Calculated properties

| Compound | Space group | Case | Functional | Remark | Distance from the Be atom to its nearest neighbour, O (charge +4) [Å] | Displacement of the Be atom from the lattice site (charge +4) [Å] | Distance from the Be atom to its nearest neighbour, O (charge +2) [Å] | Displacement of the Be atom from the lattice site (charge +2) [Å] | Distance from the Be atom to its nearest neighbour, O (charge +1) [Å] | Displacement of the Be atom from the lattice site (charge +1) [Å] |
|---|---|---|---|---|---|---|---|---|---|---|
| ordered Hf0.5Zr0.5O2 | P2_1, no. 4 | Be substitutional on Hf, ordered alloy | DD-RSH-CAM | this charge state isn't settled | 1.58 | 0.86 | 1.68 | 0.76 | 1.58 | 1.01 |